{"compound": "bare monoclinic HfO2(-111)", "system": "I atom (bonded to 2 Hf of the surface) of reacted TiI4 (split into I3Ti (on Hf and O) and I (on Hf)), coverage 0.76 per nm²", "method": "r2SCAN ΔSCF on r2SCAN+rVV10 geometries", "remark": "its lab check passed, but had no case like this; other products may be lower", "I 3d5/2 core ionization energy (relative to the vacuum level of the surface with no adsorbate, calibrated using one experimental peak) [eV]": 624.04}
{"compound": "bare Ru(0001)", "system": "I atom (bonded to Ti, and to 3 Ru of the surface; one of 2 alike) of intact adsorbed TiI4, coverage 0.99 per nm²", "method": "r2SCAN ΔSCF on r2SCAN+rVV10 geometries", "remark": "its lab check passed, but had no case like this; partly dissociated, with a bond stretched by over 18%; at best metastable, as a reacted form is lower", "EB(I 3d5/2) (EF = 0, calibrated to one experimental line) [eV]": 620.10}